Relaxed structures from a DFT study of the reaction NMe2* → MeN=CH2* + H* (ligand's decomposition on a metal; following HNMe2 → NMe2* + H) on bare Pt(111)

They can include metastable forms and reference structures, such as a clean host or a free molecule. Learned potentials proposed many of the starting structures, and made any amorphous part.

A slab (C2H6NPt64), relaxed in r2SCAN+rVV10 with the first 32 atoms held:
73
Lattice="11.1024 0 0 -5.5512 9.615 0 0 0 22.5" pbc="T T F"
Pt 0 1.603 6
Pt 2.776 1.603 6
Pt 5.551 1.603 6
Pt 8.327 1.603 6
Pt -1.388 4.006 6
Pt 1.388 4.006 6
Pt 4.163 4.006 6
Pt 6.939 4.006 6
Pt -2.776 6.41 6
Pt 0 6.41 6
Pt 2.776 6.41 6
Pt 5.551 6.41 6
Pt -4.163 8.814 6
Pt -1.388 8.814 6
Pt 1.388 8.814 6
Pt 4.163 8.814 6
Pt 1.388 0.801 8.266
Pt 4.163 0.801 8.266
Pt 6.939 0.801 8.266
Pt 9.715 0.801 8.266
Pt 0 3.205 8.266
Pt 2.776 3.205 8.266
Pt 5.551 3.205 8.266
Pt 8.327 3.205 8.266
Pt -1.388 5.609 8.266
Pt 1.388 5.609 8.266
Pt 4.163 5.609 8.266
Pt 6.939 5.609 8.266
Pt -2.776 8.012 8.266
Pt 0 8.012 8.266
Pt 2.776 8.012 8.266
Pt 5.551 8.012 8.266
Pt 2.773 0 10.509
Pt 5.553 -0.001 10.499
Pt 8.321 0.001 10.503
Pt -1.387 2.401 10.507
Pt 1.385 2.406 10.509
Pt 4.159 2.404 10.506
Pt 6.94 2.419 10.548
Pt -0.004 4.809 10.502
Pt 2.779 4.81 10.5
Pt 8.313 4.796 10.546
Pt -1.388 7.208 10.499
Pt 1.388 7.21 10.505
Pt 4.162 7.205 10.5
Pt 6.935 7.212 10.506
Pt 5.546 9.614 10.508
Pt 5.576 4.792 10.566
Pt -0.001 1.598 12.795
Pt 2.761 1.601 12.794
Pt 5.524 1.573 12.769
Pt 8.336 1.574 12.782
Pt -1.362 4.004 12.781
Pt 1.381 4.008 12.793
Pt 4.129 4.008 12.781
Pt -2.766 6.441 12.768
Pt -0.001 6.414 12.791
Pt 2.765 6.413 12.79
Pt 5.53 6.433 12.78
Pt -4.173 8.821 12.794
Pt -1.396 8.814 12.791
Pt 1.38 8.806 12.791
Pt 4.155 8.813 12.794
Pt 6.939 4.002 12.964
N 6.954 3.995 14.936
H 5.866 2.222 15.193
H -3.126 5.808 15.19
H -2.125 4.357 15.446
H 7.619 2.055 15.46
C 6.751 2.729 15.593
C 7.966 4.788 15.588
H 6.611 2.9 16.667
H 7.757 4.824 16.664

A slab (C2H6NPt64), relaxed in r2SCAN+rVV10 with the first 32 atoms held:
73
Lattice="11.1024 0 0 -5.5512 9.615 0 0 0 22.5" pbc="T T F"
Pt 0 1.603 6
Pt 2.776 1.603 6
Pt 5.551 1.603 6
Pt 8.327 1.603 6
Pt -1.388 4.006 6
Pt 1.388 4.006 6
Pt 4.163 4.006 6
Pt 6.939 4.006 6
Pt -2.776 6.41 6
Pt 0 6.41 6
Pt 2.776 6.41 6
Pt 5.551 6.41 6
Pt -4.163 8.814 6
Pt -1.388 8.814 6
Pt 1.388 8.814 6
Pt 4.163 8.814 6
Pt 1.388 0.801 8.266
Pt 4.163 0.801 8.266
Pt 6.939 0.801 8.266
Pt 9.715 0.801 8.266
Pt 0 3.205 8.266
Pt 2.776 3.205 8.266
Pt 5.551 3.205 8.266
Pt 8.327 3.205 8.266
Pt -1.388 5.609 8.266
Pt 1.388 5.609 8.266
Pt 4.163 5.609 8.266
Pt 6.939 5.609 8.266
Pt -2.776 8.012 8.266
Pt 0 8.012 8.266
Pt 2.776 8.012 8.266
Pt 5.551 8.012 8.266
Pt 5.556 0.004 10.501
Pt 8.322 0.004 10.501
Pt -1.388 2.402 10.505
Pt 1.388 2.405 10.509
Pt 4.164 2.402 10.505
Pt -0.001 4.812 10.499
Pt 2.777 4.812 10.499
Pt 5.567 4.803 10.547
Pt 8.311 4.803 10.547
Pt -4.163 7.216 10.507
Pt -1.386 7.208 10.502
Pt 1.388 7.215 10.505
Pt 4.162 7.208 10.502
Pt -2.773 9.614 10.509
Pt 5.549 9.614 10.509
Pt 6.939 2.436 10.567
Pt 0.006 1.598 12.793
Pt 2.771 1.597 12.793
Pt 5.54 1.579 12.783
Pt 8.34 1.58 12.783
Pt -1.351 4.003 12.768
Pt 1.388 4.006 12.792
Pt 4.128 4.002 12.768
Pt -2.759 6.439 12.783
Pt 0.007 6.413 12.79
Pt 2.77 6.413 12.791
Pt 5.535 6.439 12.783
Pt -4.163 8.822 12.795
Pt -1.386 8.814 12.794
Pt 1.388 8.81 12.791
Pt 4.163 8.814 12.794
Pt 6.939 4.015 12.967
N 6.939 4.079 14.94
H -2.086 4.045 15.211
H 4.861 4.033 15.208
H -2.822 5.659 15.365
H 5.588 5.651 15.369
C 5.742 4.571 15.573
C 8.131 4.579 15.573
H 5.824 4.437 16.658
H 8.048 4.45 16.658

A slab (C2H6NPt64), relaxed in r2SCAN+rVV10 with the first 32 atoms held:
73
Lattice="11.1024 0 0 -5.5512 9.615 0 0 0 22.5" pbc="T T F"
Pt 0 1.603 6
Pt 2.776 1.603 6
Pt 5.551 1.603 6
Pt 8.327 1.603 6
Pt -1.388 4.006 6
Pt 1.388 4.006 6
Pt 4.163 4.006 6
Pt 6.939 4.006 6
Pt -2.776 6.41 6
Pt 0 6.41 6
Pt 2.776 6.41 6
Pt 5.551 6.41 6
Pt -4.163 8.814 6
Pt -1.388 8.814 6
Pt 1.388 8.814 6
Pt 4.163 8.814 6
Pt 1.388 0.801 8.266
Pt 4.163 0.801 8.266
Pt 6.939 0.801 8.266
Pt 9.715 0.801 8.266
Pt 0 3.205 8.266
Pt 2.776 3.205 8.266
Pt 5.551 3.205 8.266
Pt 8.327 3.205 8.266
Pt -1.388 5.609 8.266
Pt 1.388 5.609 8.266
Pt 4.163 5.609 8.266
Pt 6.939 5.609 8.266
Pt -2.776 8.012 8.266
Pt 0 8.012 8.266
Pt 2.776 8.012 8.266
Pt 5.551 8.012 8.266
Pt -0.001 0.001 10.509
Pt 2.778 0 10.509
Pt 5.554 0.002 10.502
Pt 8.322 0 10.499
Pt -1.386 2.406 10.505
Pt 1.387 2.408 10.508
Pt 4.159 2.403 10.507
Pt 6.935 2.42 10.546
Pt -0.006 4.811 10.501
Pt 2.777 4.811 10.502
Pt 5.563 4.797 10.547
Pt -4.162 7.213 10.505
Pt -1.389 7.206 10.5
Pt 1.384 7.21 10.505
Pt 4.16 7.209 10.499
Pt 8.299 4.792 10.566
Pt 0.006 1.604 12.793
Pt 2.767 1.601 12.795
Pt 5.533 1.577 12.782
Pt 8.348 1.576 12.768
Pt -1.363 4.009 12.783
Pt 1.386 4.01 12.794
Pt 4.13 4.009 12.782
Pt -2.762 6.434 12.783
Pt 0.002 6.414 12.791
Pt 2.769 6.417 12.791
Pt 5.535 6.446 12.768
Pt -4.162 8.823 12.793
Pt -1.388 8.815 12.793
Pt 1.387 8.809 12.791
Pt 4.163 8.817 12.792
Pt 6.93 4.005 12.967
N 6.875 3.968 14.94
H 7.903 2.163 15.214
H 5.921 5.814 15.209
H 6.132 2.026 15.336
H 4.85 4.401 15.38
C 7.003 2.678 15.565
C 5.872 4.783 15.577
H 7.056 2.803 16.653
H 6.036 4.779 16.661

A slab (C2H6NPt64), relaxed in r2SCAN+rVV10 with the first 32 atoms held:
73
Lattice="11.1024 0 0 -5.5512 9.615 0 0 0 22.5" pbc="T T F"
Pt 0 1.602 6
Pt 2.776 1.602 6
Pt 5.551 1.602 6
Pt 8.327 1.602 6
Pt -1.388 4.006 6
Pt 1.388 4.006 6
Pt 4.163 4.006 6
Pt 6.939 4.006 6
Pt -2.776 6.41 6
Pt 0 6.41 6
Pt 2.776 6.41 6
Pt 5.551 6.41 6
Pt -4.163 8.814 6
Pt -1.388 8.814 6
Pt 1.388 8.814 6
Pt 4.163 8.814 6
Pt 1.388 0.801 8.266
Pt 4.163 0.801 8.266
Pt 6.939 0.801 8.266
Pt 9.715 0.801 8.266
Pt 0 3.205 8.266
Pt 2.776 3.205 8.266
Pt 5.551 3.205 8.266
Pt 8.327 3.205 8.266
Pt -1.388 5.609 8.266
Pt 1.388 5.609 8.266
Pt 4.163 5.609 8.266
Pt 6.939 5.609 8.266
Pt -2.776 8.012 8.266
Pt 0 8.012 8.266
Pt 2.776 8.012 8.266
Pt 5.551 8.012 8.266
Pt 0.009 0.005 10.508
Pt 2.789 0.004 10.508
Pt 5.565 0.007 10.501
Pt 8.332 0.006 10.497
Pt -1.376 2.411 10.506
Pt 1.398 2.413 10.508
Pt 4.172 2.408 10.504
Pt 6.947 2.43 10.548
Pt 0.009 4.818 10.501
Pt 2.788 4.815 10.501
Pt 5.578 4.801 10.548
Pt -4.151 7.218 10.506
Pt -1.374 7.213 10.501
Pt 1.399 7.217 10.51
Pt 4.171 7.213 10.498
Pt 8.318 4.802 10.56
Pt 0.033 1.611 12.791
Pt 2.798 1.615 12.79
Pt 5.562 1.6 12.775
Pt 8.364 1.586 12.765
Pt -1.32 4.021 12.789
Pt 1.412 4.022 12.794
Pt 4.167 4.016 12.775
Pt 0.033 6.428 12.797
Pt 2.796 6.423 12.793
Pt 5.556 6.45 12.765
Pt -2.728 6.461 12.789
Pt -4.139 8.837 12.791
Pt -1.361 8.826 12.794
Pt 1.41 8.824 12.793
Pt 4.185 8.826 12.79
Pt 7.013 4.048 12.964
N 6.987 4.035 14.931
H 7.974 2.204 15.195
H 5.894 5.803 15.192
H 8.992 3.636 15.478
H 7.642 5.971 15.48
C 7.972 3.222 15.6
C 6.774 5.294 15.599
H 7.744 3.184 16.671
H 6.624 5.115 16.67

A slab (C2H6NPt64, net moment 2.3 μB), relaxed in r2SCAN+rVV10 with the first 32 atoms held:
73
Lattice="11.1024 0 0 -5.5512 9.615 0 0 0 22.5" pbc="T T F"
Pt 0 1.602 6
Pt 2.776 1.602 6
Pt 5.551 1.602 6
Pt 8.327 1.602 6
Pt -1.388 4.006 6
Pt 1.388 4.006 6
Pt 4.163 4.006 6
Pt 6.939 4.006 6
Pt -2.776 6.41 6
Pt 0 6.41 6
Pt 2.776 6.41 6
Pt 5.551 6.41 6
Pt -4.163 8.814 6
Pt -1.388 8.814 6
Pt 1.388 8.814 6
Pt 4.163 8.814 6
Pt 1.388 0.801 8.266
Pt 4.163 0.801 8.266
Pt 6.939 0.801 8.266
Pt 9.715 0.801 8.266
Pt 0 3.205 8.266
Pt 2.776 3.205 8.266
Pt 5.551 3.205 8.266
Pt 8.327 3.205 8.266
Pt -1.388 5.609 8.266
Pt 1.388 5.609 8.266
Pt 4.163 5.609 8.266
Pt 6.939 5.609 8.266
Pt -2.776 8.012 8.266
Pt 0 8.012 8.266
Pt 2.776 8.012 8.266
Pt 5.551 8.012 8.266
Pt 0.004 0.002 10.508
Pt 2.783 0.001 10.507
Pt 5.56 0.003 10.501
Pt 8.327 0.002 10.497
Pt -1.381 2.407 10.506
Pt 1.392 2.41 10.507
Pt 4.165 2.405 10.505
Pt -0.001 4.814 10.499
Pt 2.783 4.813 10.501
Pt -4.157 7.215 10.507
Pt -1.382 7.207 10.499
Pt 1.391 7.213 10.51
Pt 4.165 7.211 10.498
Pt 6.94 2.425 10.551
Pt 5.571 4.798 10.551
Pt 8.303 4.793 10.573
Pt 0.019 1.605 12.793
Pt 2.782 1.606 12.791
Pt 5.545 1.583 12.777
Pt 8.355 1.576 12.767
Pt -1.33 4.015 12.787
Pt 1.4 4.015 12.792
Pt 4.144 4.01 12.778
Pt 0.019 6.421 12.796
Pt 2.783 6.418 12.794
Pt 5.542 6.448 12.767
Pt -2.739 6.455 12.787
Pt -4.152 8.828 12.793
Pt -1.374 8.82 12.792
Pt 1.399 8.816 12.794
Pt 4.173 8.819 12.792
Pt 6.981 4.031 12.972
N 6.962 4.019 14.924
H 7.762 2.1 15.166
H 5.703 5.675 15.167
C 7.733 3.063 15.682
C 6.523 5.166 15.681
H 8.767 3.421 15.788
H 7.352 5.882 15.785
H 7.296 2.941 16.678
H 6.2 4.851 16.678

A slab (C2H6NPt64), relaxed in r2SCAN+rVV10 with the first 32 atoms held:
73
Lattice="11.1024 0 0 -5.5512 9.615 0 0 0 22.5" pbc="T T F"
Pt 0 1.602 6
Pt 2.776 1.602 6
Pt 5.551 1.602 6
Pt 8.327 1.602 6
Pt -1.388 4.006 6
Pt 1.388 4.006 6
Pt 4.163 4.006 6
Pt 6.939 4.006 6
Pt -2.776 6.41 6
Pt 0 6.41 6
Pt 2.776 6.41 6
Pt 5.551 6.41 6
Pt -4.163 8.814 6
Pt -1.388 8.814 6
Pt 1.388 8.814 6
Pt 4.163 8.814 6
Pt 1.388 0.801 8.266
Pt 4.163 0.801 8.266
Pt 6.939 0.801 8.266
Pt 9.715 0.801 8.266
Pt 0 3.205 8.266
Pt 2.776 3.205 8.266
Pt 5.551 3.205 8.266
Pt 8.327 3.205 8.266
Pt -1.388 5.609 8.266
Pt 1.388 5.609 8.266
Pt 4.163 5.609 8.266
Pt 6.939 5.609 8.266
Pt -2.776 8.012 8.266
Pt 0 8.012 8.266
Pt 2.776 8.012 8.266
Pt 5.551 8.012 8.266
Pt 8.326 0 10.496
Pt -1.383 2.401 10.503
Pt 1.39 2.403 10.505
Pt 4.166 2.399 10.504
Pt 6.942 2.426 10.55
Pt 0.001 4.809 10.496
Pt 2.778 4.812 10.499
Pt 5.566 4.799 10.542
Pt -4.155 7.214 10.524
Pt -1.388 7.206 10.518
Pt 1.388 7.213 10.507
Pt 4.162 7.21 10.496
Pt -5.539 9.606 10.515
Pt -2.771 9.608 10.524
Pt -0.004 9.61 10.508
Pt 8.308 4.807 10.561
Pt 0.006 1.603 12.793
Pt 2.776 1.62 12.79
Pt 5.547 1.582 12.786
Pt 8.348 1.569 12.775
Pt -1.345 4.003 12.776
Pt 1.395 4.006 12.794
Pt 4.136 4 12.774
Pt -2.751 6.388 12.829
Pt 0.035 6.399 12.792
Pt 2.78 6.412 12.797
Pt 5.522 6.426 12.768
Pt -4.195 8.84 12.84
Pt -1.343 8.831 12.835
Pt 1.399 8.808 12.796
Pt 4.163 8.811 12.793
Pt 6.946 3.996 12.949
H -2.778 8.014 13.694
N 6.896 4.008 14.991
H 5.139 5.04 15.158
H 8.035 2.308 15.387
H -2.17 3.827 15.397
C 7.994 3.355 15.699
C 5.963 4.55 15.669
H 7.852 3.432 16.779
H 5.997 4.519 16.757

A slab (C2H6NPt64), relaxed in r2SCAN+rVV10 with the first 32 atoms held:
73
Lattice="11.1024 0 0 -5.5512 9.615 0 0 0 22.5" pbc="T T F"
Pt 0 1.602 6
Pt 2.776 1.602 6
Pt 5.551 1.602 6
Pt 8.327 1.602 6
Pt -1.388 4.006 6
Pt 1.388 4.006 6
Pt 4.163 4.006 6
Pt 6.939 4.006 6
Pt -2.776 6.41 6
Pt 0 6.41 6
Pt 2.776 6.41 6
Pt 5.551 6.41 6
Pt -4.163 8.814 6
Pt -1.388 8.814 6
Pt 1.388 8.814 6
Pt 4.163 8.814 6
Pt 1.388 0.801 8.266
Pt 4.163 0.801 8.266
Pt 6.939 0.801 8.266
Pt 9.715 0.801 8.266
Pt 0 3.205 8.266
Pt 2.776 3.205 8.266
Pt 5.551 3.205 8.266
Pt 8.327 3.205 8.266
Pt -1.388 5.609 8.266
Pt 1.388 5.609 8.266
Pt 4.163 5.609 8.266
Pt 6.939 5.609 8.266
Pt -2.776 8.012 8.266
Pt 0 8.012 8.266
Pt 2.776 8.012 8.266
Pt 5.551 8.012 8.266
Pt 2.78 0.009 10.515
Pt -1.385 2.401 10.503
Pt 1.394 2.405 10.524
Pt 4.161 2.4 10.523
Pt 0.011 4.802 10.504
Pt 2.778 4.806 10.515
Pt 8.307 4.796 10.549
Pt -4.16 7.211 10.504
Pt -1.388 7.204 10.499
Pt 1.386 7.208 10.507
Pt 4.163 7.206 10.496
Pt -5.55 9.61 10.505
Pt 0.004 9.613 10.499
Pt 2.773 9.611 10.498
Pt 6.938 2.425 10.551
Pt 5.557 4.791 10.554
Pt 2.775 1.548 12.84
Pt -0.013 1.58 12.788
Pt 5.561 1.555 12.783
Pt 8.342 1.562 12.774
Pt -1.36 4.003 12.773
Pt 1.355 4.025 12.836
Pt 4.172 4.021 12.813
Pt -2.759 6.43 12.788
Pt 0.002 6.41 12.794
Pt 2.776 6.433 12.79
Pt 5.545 6.439 12.774
Pt -4.161 8.808 12.795
Pt -1.382 8.801 12.793
Pt 1.388 8.799 12.798
Pt 4.167 8.806 12.795
Pt 6.951 3.998 12.951
H 2.773 3.187 13.692
N 6.939 4.022 14.994
H 5.273 5.192 15.185
H 7.957 2.243 15.376
H 8.962 3.694 15.378
C 7.995 3.29 15.689
C 6.064 4.64 15.684
H 7.87 3.375 16.771
H 6.115 4.612 16.771

A slab (C2H6NPt64), relaxed in r2SCAN+rVV10 with the first 32 atoms held:
73
Lattice="11.1024 0 0 -5.5512 9.615 0 0 0 22.5" pbc="T T F"
Pt 0 1.602 6
Pt 2.776 1.602 6
Pt 5.551 1.602 6
Pt 8.327 1.602 6
Pt -1.388 4.006 6
Pt 1.388 4.006 6
Pt 4.163 4.006 6
Pt 6.939 4.006 6
Pt -2.776 6.41 6
Pt 0 6.41 6
Pt 2.776 6.41 6
Pt 5.551 6.41 6
Pt -4.163 8.814 6
Pt -1.388 8.814 6
Pt 1.388 8.814 6
Pt 4.163 8.814 6
Pt 1.388 0.801 8.266
Pt 4.163 0.801 8.266
Pt 6.939 0.801 8.266
Pt 9.715 0.801 8.266
Pt 0 3.205 8.266
Pt 2.776 3.205 8.266
Pt 5.551 3.205 8.266
Pt 8.327 3.205 8.266
Pt -1.388 5.609 8.266
Pt 1.388 5.609 8.266
Pt 4.163 5.609 8.266
Pt 6.939 5.609 8.266
Pt -2.776 8.012 8.266
Pt 0 8.012 8.266
Pt 2.776 8.012 8.266
Pt 5.551 8.012 8.266
Pt 8.319 0.004 10.499
Pt 1.383 2.405 10.505
Pt 4.16 2.402 10.503
Pt 6.939 2.426 10.549
Pt 9.712 2.401 10.503
Pt -0.004 4.812 10.496
Pt 2.774 4.812 10.498
Pt -4.166 7.214 10.523
Pt -1.392 7.21 10.515
Pt 1.386 7.214 10.507
Pt 4.159 7.208 10.499
Pt -5.546 9.607 10.515
Pt -2.778 9.608 10.524
Pt -0.01 9.608 10.505
Pt 5.57 4.797 10.552
Pt 8.31 4.811 10.553
Pt -0.007 1.604 12.793
Pt 2.762 1.625 12.788
Pt 5.534 1.58 12.775
Pt 8.335 1.579 12.786
Pt -1.361 3.998 12.772
Pt 1.378 4.007 12.794
Pt 4.119 4.012 12.774
Pt -2.769 6.395 12.814
Pt 0.017 6.399 12.79
Pt 2.761 6.416 12.798
Pt 5.504 6.424 12.783
Pt -4.212 8.841 12.84
Pt -1.357 8.834 12.837
Pt 1.385 8.812 12.795
Pt 4.147 8.815 12.792
Pt 6.923 4 12.953
H -2.789 8.028 13.692
N 6.955 3.997 14.996
H -2.259 4.757 15.18
H 5.585 2.475 15.388
H 4.908 4.105 15.381
C 5.768 3.508 15.694
C 7.952 4.394 15.683
H 5.909 3.572 16.775
H 7.905 4.365 16.77

A slab (C2H6NPt64), relaxed in r2SCAN+rVV10 with the first 32 atoms held:
73
Lattice="11.1024 0 0 -5.5512 9.615 0 0 0 22.5" pbc="T T F"
Pt 0 1.602 6
Pt 2.776 1.602 6
Pt 5.551 1.602 6
Pt 8.327 1.602 6
Pt -1.388 4.006 6
Pt 1.388 4.006 6
Pt 4.163 4.006 6
Pt 6.939 4.006 6
Pt -2.776 6.41 6
Pt 0 6.41 6
Pt 2.776 6.41 6
Pt 5.551 6.41 6
Pt -4.163 8.814 6
Pt -1.388 8.814 6
Pt 1.388 8.814 6
Pt 4.163 8.814 6
Pt 1.388 0.801 8.266
Pt 4.163 0.801 8.266
Pt 6.939 0.801 8.266
Pt 9.715 0.801 8.266
Pt 0 3.205 8.266
Pt 2.776 3.205 8.266
Pt 5.551 3.205 8.266
Pt 8.327 3.205 8.266
Pt -1.388 5.609 8.266
Pt 1.388 5.609 8.266
Pt 4.163 5.609 8.266
Pt 6.939 5.609 8.266
Pt -2.776 8.012 8.266
Pt 0 8.012 8.266
Pt 2.776 8.012 8.266
Pt 5.551 8.012 8.266
Pt -1.384 2.403 10.507
Pt 1.389 2.405 10.505
Pt 4.16 2.415 10.513
Pt 6.938 2.423 10.55
Pt -0.003 4.81 10.499
Pt 2.784 4.81 10.519
Pt -1.383 7.207 10.493
Pt 1.4 7.201 10.516
Pt 4.161 7.202 10.514
Pt 6.929 7.206 10.514
Pt -2.773 9.612 10.504
Pt 0.005 9.613 10.495
Pt 2.771 9.613 10.496
Pt 5.551 9.612 10.505
Pt 5.565 4.797 10.567
Pt 8.309 4.796 10.551
Pt 0.008 1.597 12.797
Pt 2.767 1.59 12.793
Pt 5.531 1.565 12.771
Pt 8.347 1.57 12.774
Pt -1.357 4.005 12.788
Pt 1.367 3.991 12.787
Pt 4.136 3.956 12.832
Pt -2.751 6.438 12.773
Pt 0 6.41 12.794
Pt 2.735 6.43 12.84
Pt 5.573 6.457 12.818
Pt -4.158 8.822 12.795
Pt -1.386 8.808 12.79
Pt 1.386 8.811 12.791
Pt 4.166 8.834 12.787
Pt 6.966 3.99 12.947
H 4.156 5.601 13.675
N 6.982 4.015 14.99
H 7.156 6.043 15.185
H 7.716 2.099 15.368
H 5.957 2.24 15.376
C 6.883 2.733 15.684
C 7.079 5.08 15.682
H 6.899 2.882 16.766
H 7.085 5.02 16.769
